With RPBE on rescaled rev-vdW-DF2 geometries, we obtain for a single arsenic solute atom on a substitutional site 4.6 Å below the (111) surface of platinum (remark: the same calculation in rev-vdW-DF2 missed its lab check on pure metals) an E_subst for As replacing Pt, with μ(As) = E(AsH3, gas) − (3/2)E(H2, gas) and μ(Pt) = E(solid Pt) per atom of -0.45 eV.
With BEEF-vdW on rescaled rev-vdW-DF2 geometries, we obtain for one Br atom replacing one Si atom 4.6 Å under the Si-terminated (111) face of NiSi2 (remark: the same calculation in rev-vdW-DF2 missed its lab check on pure metals) a formation energy of substitutional Br on the Si site relative to HBr(g) − 1/2 H2(g) and Si(s) of 3.41 eV.
Calculations on Mo in place of one Si atom in the top plane of the Si-terminated tetragonal WSi2(112) surface with rev-vdW-DF2 (remark: this method missed its lab check on pure metals) yield an E_sub (Mo replacing Si, solid Mo and Si as references) of 1.94 eV and a ΔE_seg (this site minus the equivalent site at 4.4 Å depth) of -0.11 eV.
Calculations on a single ruthenium solute atom on a substitutional site 4.4 Å below the (111) surface of iridium with BEEF-vdW on rescaled rev-vdW-DF2 geometries (remark: the same calculation in rev-vdW-DF2 missed its lab check on pure metals) yield an E_sub (Ru replacing Ir, solid Ru and Ir as references) of -0.16 eV.
With rev-vdW-DF2, we obtain for Ge in place of one Mo atom 3.0 Å below the Mo(100) surface (remark: this method missed its lab check on pure metals) an E_sub (Ge replacing Mo, solid Ge and Mo as references) of -0.05 eV and a ΔE_seg (this site minus the equivalent site at 4.6 Å depth) of -0.48 eV.
With BEEF-vdW on rescaled rev-vdW-DF2 geometries, we obtain for one Ta atom filling a single Al vacancy 4.9 Å beneath the Al/Sc-terminated (111) facet of Al3Sc (remark: the same calculation in rev-vdW-DF2 missed its lab check on pure metals) an E_sub (Ta replacing Al, solid Ta and Al as references) of 1.38 eV.
Calculations on silver replacing one host atom in the outermost plane of the copper (111) surface with rev-vdW-DF2 (remark: this method missed its lab check on pure metals) yield an E_sub (Ag replacing Cu, solid Ag and Cu as references) of -0.03 eV and a ΔE_seg (this site minus the equivalent site at 4.1 Å depth) of -0.47 eV.
With BEEF-vdW on rescaled rev-vdW-DF2 geometries, we obtain for O in place of one Si atom in the top plane of the Mo/Si-terminated tetragonal MoSi2(110) surface (O relaxes off the site) (remark: the same calculation in rev-vdW-DF2 missed its lab check on pure metals) a formation energy of substitutional O on the Si site relative to H2O(g) − H2(g) and Si(s) of 0.05 eV and a ΔE_seg (this site minus the equivalent site at 4.5 Å depth) of -3.76 eV.
Calculations on Sn in place of one Al atom 4.7 Å below the Al-terminated θ-CuAl2(001) surface with rev-vdW-DF2 (remark: this method missed its lab check on pure metals) yield an impurity formation energy E_form for Sn in place of Al, relative to the elemental solids α-Sn and Al of 0.71 eV.
With r2SCAN+rVV10 on rescaled rev-vdW-DF2 geometries, we obtain for a single I-for-Si substitution 0.4 Å under the terminating Sc plane of ScSi(010) (axes c < a < b, I relaxes off the site) (remark: the same calculation in rev-vdW-DF2 missed its lab check on pure metals; run without spin, though it may be magnetic) a formation energy of substitutional I on the Si site relative to HI(g) − 1/2 H2(g) and Si(s) of -1.66 eV and a ΔE_seg (this site minus the equivalent site at 5.4 Å depth) of -3.87 eV.
Calculations on C in place of one W atom in the top plane of the W(110) surface (C relaxes off the site) with rev-vdW-DF2 (remark: this method missed its lab check on pure metals) yield a ΔE_f(C_W) vs. CH4(g) − 2 H2(g) and solid W of 2.51 eV and a ΔE_seg (this site minus the equivalent site at 4.4 Å depth) of -1.63 eV.
With BEEF-vdW on rescaled rev-vdW-DF2 geometries, we obtain for substitutional I at the Si site 3.3 Å below the Ni/Si-terminated NiSi(010) surface (axes b < a < c) (remark: the same calculation in rev-vdW-DF2 missed its lab check on pure metals) a formation energy of substitutional I on the Si site relative to HI(g) − 1/2 H2(g) and Si(s) of 3.56 eV and a ΔE_seg (this site minus the equivalent site at 5.0 Å depth) of -0.11 eV.
Calculations on Hf in place of one Co atom 1.9 Å below the ferromagnetic Co(0001) surface with BEEF-vdW on rescaled rev-vdW-DF2 geometries (remark: the same calculation in rev-vdW-DF2 missed its lab check on pure metals) yield a ΔE for host + Hf(s) → host with Hf replacing one Co + Co(s, ferromagnetic) of -0.02 eV and a ΔE_seg (this site minus the equivalent site at 4.0 Å depth) of -0.09 eV.
With rev-vdW-DF2, we obtain for fluorine substituted for one aluminum atom 2.7 Å beneath the aluminum-terminated (110) surface of gamma TiAl (indices of the four-atom cell, F relaxes off the site) (remark: this method missed its lab check on pure metals) a formation energy of substitutional F on the Al site relative to HF(g) − 1/2 H2(g) and Al(s) of 1.48 eV and a ΔE_seg (this site minus the equivalent site at 5.5 Å depth) of -0.09 eV.
With BEEF-vdW on rescaled rev-vdW-DF2 geometries, we obtain for F in place of one Ti atom 4.0 Å below the Al-terminated Al3Ti(110) surface (F relaxes off the site) (remark: the same calculation in rev-vdW-DF2 missed its lab check on pure metals) a formation energy of substitutional F on the Ti site relative to HF(g) − 1/2 H2(g) and Ti(s) of 1.81 eV.
With RPBE on rescaled rev-vdW-DF2 geometries, we obtain for substitutional O at the Ir site 2.3 Å below the Al/Ir-terminated IrAl(110) surface (O relaxes off the site) (remark: the same calculation in rev-vdW-DF2 missed its lab check on pure metals; metastable, as the impurity lies over 1 eV lower away from the site) a formation energy of substitutional O on the Ir site relative to H2O(g) − H2(g) and Ir(s) of 2.46 eV and a ΔE_seg (this site minus the equivalent site at 4.4 Å depth) of -0.32 eV.
Calculations on one Ru atom replacing one Al atom 2.8 Å under the Al-terminated (100) face of RuAl with RPBE on rescaled rev-vdW-DF2 geometries (remark: the same calculation in rev-vdW-DF2 missed its lab check on pure metals; magnetic, but relaxed without spin) yield an E_sub (Ru replacing Al, solid Ru and Al as references) of 2.24 eV.
Calculations on Zn in place of one Ru atom 4.2 Å below the Ru(0001) surface with rev-vdW-DF2 (remark: this method missed its lab check on pure metals) yield an E_sub (Zn replacing Ru, solid Zn and Ru as references) of 0.48 eV.
With rev-vdW-DF2, we obtain for a single Hf-for-Ir substitution 0.6 Å under the terminating Si plane of IrSi(011) (axes b < a < c, Hf relaxes off the site) (remark: this method missed its lab check on pure metals) an E_sub (Hf replacing Ir, solid Hf and Ir as references) of 0.15 eV.
Calculations on Co in place of one Ta atom in the top plane of the Ta(110) surface with RPBE on rescaled rev-vdW-DF2 geometries (remark: the same calculation in rev-vdW-DF2 missed its lab check on pure metals; a lower magnetic state may have been missed) yield a Co-for-Ta replacement energy (reference states: ferromagnetic solid for Co, elemental solid for Ta) of -0.30 eV.
Calculations on S in place of one Si atom 1.9 Å below the Si-terminated PtSi(011) surface (axes b < a < c) with r2SCAN+rVV10 on rescaled rev-vdW-DF2 geometries (remark: the same calculation in rev-vdW-DF2 missed its lab check on pure metals; metastable, as a structure with a displaced host atom lies over 1 eV lower) yield a formation energy of substitutional S on the Si site relative to H2S(g) − H2(g) and Si(s) of 1.75 eV and a ΔE_seg (this site minus the equivalent site at 5.1 Å depth) of -0.29 eV.
With r2SCAN+rVV10 on rescaled rev-vdW-DF2 geometries, we obtain for Cl in place of one Co atom 0.2 Å below the Al/Co-terminated CoAl(110) surface (Cl relaxes off the site) (remark: the same calculation in rev-vdW-DF2 missed its lab check on pure metals; the slab may have a lower magnetic state) a substitution energy with Cl referenced to HCl(g) − ½ H2(g) and Co to ferromagnetic bulk Co of -1.20 eV and a ΔE_seg (this site minus the equivalent site at 4.1 Å depth) of -6.70 eV.
With PBEsol on r2SCAN geometries, we obtain for an Be atom occupying an Ti site in amorphous Ti42C17N41 (mean over sites) (remark: not checked against measurements; a learned potential made the glass) a ΔE_sub, reference: bulk Be, bulk Ti of 2.26 eV.
With PBEsol on r2SCAN geometries, we obtain for Ag on Ta's site in amorphous Ta4N (mean over sites) (remark: not checked against measurements; a learned potential made the glass) a ΔE_sub, reference: bulk Ag, bulk Ta of 1.72 eV.
With rev-vdW-DF2, we obtain for a single Ta-for-Mo substitution 4.1 Å under the terminating Si plane of Mo3Si(110) (remark: this method missed its lab check on pure metals) an E_sub (Ta replacing Mo, solid Ta and Mo as references) of -0.17 eV.
Calculations on a single Rh-for-Co substitution 0.7 Å under the terminating Si plane of CoSi2(111) with BEEF-vdW on rescaled rev-vdW-DF2 geometries (remark: the same calculation in rev-vdW-DF2 missed its lab check on pure metals; the thin clean slab is slightly more stable with its upper planes slid) yield a ΔE for host + Rh(s) → host with Rh replacing one Co + Co(s, ferromagnetic) of -0.32 eV and a ΔE_seg (this site minus the equivalent site at 3.8 Å depth) of -0.38 eV.
Calculations on one Ir atom replacing one Si atom 0.6 Å under the Si-terminated (111) face of TiSi2 in the C54 structure (axes a < b < c, Ir relaxes off the site) with rev-vdW-DF2 (remark: this method missed its lab check on pure metals; the clean surface is partly reconstructed; metastable, as a structure with a displaced host atom lies lower) yield an E_sub (Ir replacing Si, solid Ir and Si as references) of 0.53 eV and a ΔE_seg (this site minus the equivalent site at 4.4 Å depth) of -0.06 eV.
Calculations on the Mg_Si defect 3.1 Å beneath the Ni-terminated (100) surface of δ-Ni2Si (axes b < a < c) with BEEF-vdW on rescaled rev-vdW-DF2 geometries (remark: the same calculation in rev-vdW-DF2 missed its lab check on pure metals; the clean slab may be magnetic) yield an E_sub (Mg replacing Si, solid Mg and Si as references) of 1.40 eV.
With BEEF-vdW on rescaled rev-vdW-DF2 geometries, we obtain for a single O-for-Si substitution in the surface plane of Ti5Si3(0001) with mixed Si/Ti termination (remark: the same calculation in rev-vdW-DF2 missed its lab check on pure metals; metastable, as the impurity lies lower away from the site) a formation energy of substitutional O on the Si site relative to H2O(g) − H2(g) and Si(s) of -1.14 eV and a ΔE_seg (this site minus the equivalent site at 5.1 Å depth) of -2.61 eV.
Calculations on S in place of one Si atom in the top plane of the Si-terminated MnP-type RhSi(011) surface (axes b < a < c) with BEEF-vdW on rescaled rev-vdW-DF2 geometries (remark: the same calculation in rev-vdW-DF2 missed its lab check on pure metals) yield a formation energy of substitutional S on the Si site relative to H2S(g) − H2(g) and Si(s) of -0.11 eV.
With rev-vdW-DF2, we obtain for a single chlorine solute atom on a substitutional site 3.9 Å below the (100) surface of palladium (remark: this method missed its lab check on pure metals) a formation energy of substitutional Cl on the Pd site relative to HCl(g) − 1/2 H2(g) and Pd(s) of 1.97 eV.
With PBEsol on r2SCAN geometries, we obtain for an Rh atom occupying an Zr site in amorphous Ni50Zr50 (mean over sites) (remark: not checked against measurements; a learned potential made the glass; only 2 sites gave a value) a ΔE_sub, reference: bulk Rh, bulk Zr of -0.54 eV.